Within r2SCAN, the (11-20) surface plane of Co$_{3}$PdNi$_{2}$ (P3m1) (6.3 Å thick film) is found to have a work function Φ of 4.4 eV.
Al$_{2}$B$_{6}$N$_{5}$P$_{3}$ (P3m1) was studied in PBEsol, where its enthalpy of formation equals -0.6 eV per atom.